Crystal; Space group; Case; experiment; Method; Remark; Result
Ba1 Cu2 Mg1 P2; P3̄m1; -; -; HSE06; without LO-TO splitting; highest-frequency Γ mode without LO–TO splitting 269 cm-1
Cu3 Sb1 Zn2; P3̄m1; -; -; HSE06; -; calculated band gap 0.00 eV
Rb2LuGaBr5Cl; P1; -; -; r2SCAN; -; volume 35.2 Å3/atom
Al3 As2 P1; Imm2; at 8 GPa; -; r2SCAN; -; "longest center-to-vertex distance in the Al coordination polyhedron 2.388 Å; volumetric strain -7.967 %"
Hf1 W1; Fd3̄m; -; -; PBEsol; -; "density of states N(E) averaged over approximately E_F ± 0.2 eV 1.119 states/eV per atom; mean carrier speed at the Fermi energy 5.482 10⁵ m/s"
Ga2S2Te; I41md; -0.75% biaxial strain in the (110) plane; -; r2SCAN; without LO-TO splitting; highest-frequency Γ mode without LO–TO splitting 388 cm-1
Cu2 S1 Te1; P4̄m2; under biaxial strain of +2.4% in the (100) plane; -; PBEsol; -; bulk resistivity at room temperature 27.6 μΩ cm
Mo3 Nb4 Pt1; Pmmm; -; -; MACE-MPA-0 (machine-learned potential); -; volume 16.9 Å3/atom
Al1 Ge1 Si1 Zr2; Imm2; -; -; PBEsol; -; θ_D from elastic constants 465.5 K
Pd4 S1 Se7; P3m1; -; -; rVV10; -; volume 20.7 Å3/atom
Nb1 Ta3; Fm3̄m; -; -; PBEsol; -; "C44 63.11 GPa; intraband plasma frequency ω_p (isotropic average) 9.040 eV; direction-averaged resistivity scaling figure of merit (ρ_0λ) 4.099 10⁻¹⁶ Ω m²; ν_VRH 0.359; polycrystalline longitudinal sound velocity 4.364 km s⁻¹; transverse wave speed c_T in a polycrystalline solid 2.047 km s⁻¹"
Cu1 Ga1 Mg2 Se4; I4̄2m; uniaxially strained by +2.4% along [110]; -; PET-OMat-S (machine-learned potential); -; volume 24.9 Å3/atom
trigonal BaSi2; P-3m1; +2.4% uniaxial strain along [0001], other dimensions held; unstrained BaSi2 (Pnma): band gap 1.3 eV; HSE06; -; calculated band gap 0.00 eV
As2 Si2 Ta1 Ti1; P4mm; -; -; PBEsol; -; "C33 324.9 GPa; C44 95.51 GPa; intraband plasma frequency ω_p (isotropic average) 3.574 eV; ω_p (basal plane) 4.112 eV; intraband plasma energy for polarisation parallel to the c axis 2.118 eV; direction-averaged resistivity scaling figure of merit (ρ_0λ) 20.49 10⁻¹⁶ Ω m²"
O; P3221; -; -; r2SCAN+D3(BJ); -; calculated minimum direct energy gap 4.552 eV
CaBeAsH; P3m1; -; -; r2SCAN; -; CBM effective mass 0.53 m0